{"compound": "TiSi3TaC5", "space_group": "P3m1", "system": "W substituting for Ta, 1 in 4", "method": "HSE06", "remark": "doubtful: it includes the strain energy of another functional's geometry", "substitution energy [eV]": 0.96}
{"compound": "Al3Ga2P3Sb2", "space_group": "Imm2", "method": "PBEsol", "bulk modulus [GPa]": 69}
{"compound": "SnPbAg2Cl6", "space_group": "R3", "system": "neutral Cl monovacancy (site 1 of 2), calculated in a cell of 30 atoms", "method": "PBE0", "remark": "doubtful", "calculated widest gap near the Fermi level [eV]": 1.636}
{"compound": "CaBa2S3", "space_group": "Immm", "system": "(010) slab, slab thickness = 12.3 Å", "method": "HSE06", "calculated band gap [eV]": 3.14}
{"compound": "ScAlGe", "space_group": "Cmcm", "system": "(010) surface, 19.6 Å film", "method": "r2SCAN", "surface energy [J/m²]": 1.35}
{"compound": "Al5CoTa", "space_group": "P4/mmm", "system": "neutral antisite Ta on the Al sublattice (12-fold site), calculated in a cell of 28 atoms", "method": "WC", "density of states within about 0.4 eV of the Fermi level [states/eV per atom]": 0.459}
{"compound": "Ba2PoMnO6", "space_group": "Fm-3m", "system": "(110) slab, slab thickness = 11.6 Å", "method": "HSE06", "remark": "not the ground state; doubtful: it includes the strain energy of another functional's geometry", "surface energy [J/m²]": 0.98}
{"compound": "AlScAgLiSe4", "space_group": "I-4", "method": "vdW-DF-cx", "bulk modulus [GPa]": 42}
{"compound": "RhKRb2Cl6", "space_group": "P-3m1", "system": "(11-20) slab, slab thickness = 10.5 Å", "method": "PBEsol", "ionization potential [eV]": 5.51}
{"compound": "PtTa", "space_group": "P4/nmm", "system": "(110) slab, slab thickness = 11.8 Å", "method": "r2SCAN+D3(BJ)", "surface energy [J/m²]": 2.63}
{"compound": "MnNi3", "space_group": "I4/mmm", "method": "GAM", "net moment [μB per atom]": 1.35, "measured": "MnNi3 (Cu3Au type, Pm-3m): saturation moment per atom = 1.1 μB (0 K, ordered)"}
{"compound": "nickel diselenide", "space_group": "I4_1/amd", "system": "(110) slab, slab thickness = 9.7 Å", "method": "r2SCAN", "mean distance to the nearest neighbour [Å]": 2.345, "distance between the film's outermost nuclei [Å]": 8.799, "shortest distance between two atoms [Å]": 2.318}
{"compound": "ZnMg5", "space_group": "R32", "system": "neutral Mg monovacancy (next to 10 Mg and 2 Zn), 48-atom simulation cell, Zn-rich chemical potentials", "method": "HSE06", "remark": "doubtful: it includes the strain energy of another functional's geometry", "defect formation energy [eV]": 0.77}
{"compound": "Sc2InN3", "space_group": "I4/mmm", "method": "evGW0@r2SCAN", "calculated band gap [eV]": 1.52}
{"compound": "Ni2PdCo3", "space_group": "P3m1", "system": "(11-20) slab, slab thickness = 5.1 Å", "method": "r2SCAN", "work function [eV]": 4.42}
{"compound": "Zn7Pd", "space_group": "Fm-3m", "system": "Pd-site Co, site fraction 1/4", "method": "r2SCAN", "remark": "doubtful", "density of states within about 0.4 eV of the Fermi level [states/eV per atom]": 0.233}